Simulation summary

[PBEsol] NiRhAl₂ (P4/mmm, #123): atomic volume = 12.5 A^3/atom